AgSbSeTe [P3m1, trigonal], (112̄0) face, 8.5 Å film by PBE => mean NN distance 2.710 Å, distance between the top and bottom atomic planes of the slab 7.138 Å, smallest interatomic separation 2.610 Å
alpha-quartz SiO2 [P3221], (0001) surface, 12.7 Å film by PBEsol => mean NN distance 1.602 Å, distance between the top and bottom atomic planes of the slab 11.82 Å, smallest interatomic separation 1.524 Å
ordered Sc₀.₅In₀.₅N [P4/mmm, tetragonal], (110) face, 4.6 Å film by PBE => mean NN distance 2.200 Å, distance between the top and bottom atomic planes of the slab 2.402 Å, smallest interatomic separation 2.100 Å
ferroelectric LiNbO₃ [R3c, rhombohedral], (112̄0) face, 7.8 Å film by PBE => mean NN distance 1.877 Å, distance between the top and bottom atomic planes of the slab 8.124 Å, smallest interatomic separation 1.764 Å
SrZnO₂ (strontium zinc oxide) [Pnma, orthorhombic], (001) face, 11.3 Å film by PBEsol => mean NN distance 2.054 Å, distance between the top and bottom atomic planes of the slab 9.974 Å, smallest interatomic separation 1.865 Å
Zr3CN2 [P-3m1], (10-10) surface, 5.7 Å film by PBE => mean NN distance 2.093 Å, distance between the top and bottom atomic planes of the slab 4.252 Å, smallest interatomic separation 2.043 Å
intermetallic MoCoNiCu [I4̄m2, tetragonal], (100) face, 7.2 Å film by PBE => mean NN distance 2.448 Å, distance between the top and bottom atomic planes of the slab 5.573 Å, smallest interatomic separation 2.399 Å
alpha-WSi₂, (110) face, 4.5 Å film by PBEsol => mean NN distance 2.533 Å, distance between the top and bottom atomic planes of the slab 2.435 Å, smallest interatomic separation 2.533 Å
rock-salt TiN, (001) face, 10.5 Å film by PBEsol => mean NN distance 2.059 Å, distance between the top and bottom atomic planes of the slab 8.533 Å, smallest interatomic separation 1.991 Å
thortveitite-type Cd2As2O7 [C2/m], (110) surface, 16.4 Å film by PBEsol => mean NN distance 1.809 Å, distance between the top and bottom atomic planes of the slab 15.52 Å, smallest interatomic separation 1.700 Å
ordered Hf₀.₅Ti₀.₅O₂ [C2/m, monoclinic], (100) face, 15.1 Å film by PBEsol => mean NN distance 1.941 Å, distance between the top and bottom atomic planes of the slab 13.52 Å, smallest interatomic separation 1.876 Å
ScNbN2Br2 [Pmm2], sheet, 1 layer by PBE+D3(BJ) => mean NN distance 2.260 Å, vertical height h between the lowest and highest atoms 5.775 Å, lattice constant a 3.500 Å, b lattice parameter 4.003 Å
intermetallic NiRu [P4/mmm, tetragonal], (101) face, 10.5 Å film by PBEsol => mean NN distance 2.498 Å, distance between the top and bottom atomic planes of the slab 8.295 Å, smallest interatomic separation 2.456 Å
hexagonal Na₃Sb, (0001) face, 4.8 Å film by r2SCAN => mean NN distance 3.042 Å, distance between the top and bottom atomic planes of the slab 3.012 Å, smallest interatomic separation 3.012 Å
γ-TiCu [P4/nmm, tetragonal], (001) face, 5.9 Å film by PBE => mean NN distance 2.589 Å, distance between the top and bottom atomic planes of the slab 4.116 Å, smallest interatomic separation 2.556 Å
NbP (niobium phosphide) [I4₁md, tetragonal], (110) face, 8.2 Å film by PBEsol => mean NN distance 2.461 Å, distance between the top and bottom atomic planes of the slab 7.147 Å, smallest interatomic separation 2.380 Å